Task: estimate the LDA result for a neutral cobalt monovacancy (site 1 of 2) in MoRu7Co2 [Cm] (simulation box of 30 atoms).
Answer: electronic density of states near the Fermi level (within about 0.4 eV) 1.071 states/eV per atom

Task: estimate the LDA result for a neutral gallium antisite on the phosphorus site (next to 3 B) in GaB3N2P2 [Cm] (simulation box of 32 atoms).
Answer: electronic density of states near the Fermi level (within about 0.4 eV) 0.070 states/eV per atom

Q: What does rMS-RPBEl give for iridium-site tungsten in NbIr [P4/mmm] (1 out of 16)?
A: The electronic density of states near the Fermi level (within about 0.4 eV) is 0.757 states/eV per atom.

Q: What does TASK give for a neutral niobium monovacancy in Nb2RhAl3 [P6_3/mmc] (simulation box of 36 atoms)?
A: The electronic density of states near the Fermi level (within about 0.4 eV) is 0.529 states/eV per atom.

Task: estimate the HISS result for La5GaAl2 [I4/mcm].
Answer: electronic density of states near the Fermi level (within about 0.4 eV) 0.787 states/eV per atom

Q: What does r2SCAN+rVV10 give for hafnium-site niobium in 1T-HfTe2 [P-3m1] (1 out of 9)?
A: The electronic density of states near the Fermi level (within about 0.4 eV) is 0.300 states/eV per atom.

Task: estimate the LDA result for U2Ir2Sn [P4/mbm].
Answer: electronic density of states near the Fermi level (within about 0.4 eV) 2.245 states/eV per atom, spin polarization ratio near the Fermi energy 36.86 % and largest atomic spin magnetic moment 0.749 μB

Task: estimate the TM result for selenium-site tellurium in 2H-NbSe2 [P6_3/mmc] (1 out of 16) (remark: doubtful: the cells may differ in a second way, such as a distortion that only some of them made, so their differences needn't come from the stated change).
Answer: electronic density of states near the Fermi level (within about 0.4 eV) 0.697 states/eV per atom

Q: What does BEEF-vdW give for Cd4ZrSc3Bi4 [I-42m]?
A: The electronic density of states near the Fermi level (within about 0.4 eV) is 0.604 states/eV per atom and the energy relative to the composition-weighted average of CdScBi and CdZrBi in their P4/nmm forms is 16.53 meV atom⁻¹.

Q: What does r2SCAN+D3(BJ)-ATM give for a neutral Zn vacancy (next to 2 Rh and 10 Zn) in RhZn7 [Fm-3m] (32-atom cell)?
A: The electronic density of states near the Fermi level (within about 0.4 eV) is 0.344 states/eV per atom.

Q: What does rev-vdW-DF2 give for MoVSe2Te2 [P-6m2]?
A: The electronic density of states near the Fermi level (within about 0.4 eV) is 0.526 states/eV per atom, the spin polarization ratio near the Fermi energy is -19.27 % and the largest atomic spin magnetic moment is 0.744 μB.

Task: estimate the HSE12s result for cobalt-site rhodium in Zr2CoNiSb2 [Fdd2] (1 out of 4).
Answer: electronic density of states near the Fermi level (within about 0.4 eV) 0.341 states/eV per atom

Q: What does r²SCAN give for PdZn3 [I4/mmm]?
A: The electronic density of states near the Fermi level (within about 0.4 eV) is 0.222 states/eV per atom.

Q: What does r2SCAN+D3(BJ) give for oxygen-site fluorine in OsOCl2 [Immm] (1 out of 9) (remark: doubtful)?
A: The electronic density of states near the Fermi level (within about 0.4 eV) is 0.252 states/eV per atom.

Task: estimate the HSE result for Ru6TaMo5Ni4 [Fmm2].
Answer: electronic density of states near the Fermi level (within about 0.4 eV) 0.586 states/eV per atom

Q: What does MS0 give for Ta2NbCN2 [P3m1]?
A: The electronic density of states near the Fermi level (within about 0.4 eV) is 0.400 states/eV per atom.

Task: estimate the r2SCAN+rVV10 result for gallium-site indium in MnGa2SbO8 [Cmmm] (1 out of 4).
Answer: electronic density of states near the Fermi level (within about 0.4 eV) 0.302 states/eV per atom, spin polarization ratio near the Fermi energy 69.18 %, cell spin magnetic moment 4.03 μB and largest atomic spin magnetic moment 2.451 μB

Q: What does r2SCAN+rVV10 give for Mg2Ni3B [R-3m]?
A: The electronic density of states near the Fermi level (within about 0.4 eV) is 0.445 states/eV per atom.

Q: What does r2SCAN+D3(BJ) give for I substituting for S (site 4 of 4) in 6R-TaS2 [R3m] (1 in 16)?
A: The electronic density of states near the Fermi level (within about 0.4 eV) is 0.528 states/eV per atom.

Task: estimate the LDA result for La3Ag5Zn6 [C2/m].
Answer: electronic density of states near the Fermi level (within about 0.4 eV) 0.581 states/eV per atom

Q: What does r2SCAN+D3(BJ) give for selenium-site tellurium in TiNbSe [P4/nmm] (1 out of 8)?
A: The electronic density of states near the Fermi level (within about 0.4 eV) is 0.604 states/eV per atom.

Task: estimate the GGA-PBEsol result for Mn2Al5 [R-3m].
Answer: electronic density of states near the Fermi level (within about 0.4 eV) 0.448 states/eV per atom

Q: What does r²SCAN give for N substituting for C (site 1 of 2) in GeSi11C2 [Cm] (1 in 6)?
A: The electronic density of states near the Fermi level (within about 0.4 eV) is 0.069 states/eV per atom.

Q: What does HSE give for a neutral indium monovacancy (site 1 of 4) in CaCu4In8 [C2/m] (simulation box of 26 atoms)?
A: The electronic density of states near the Fermi level (within about 0.4 eV) is 0.276 states/eV per atom.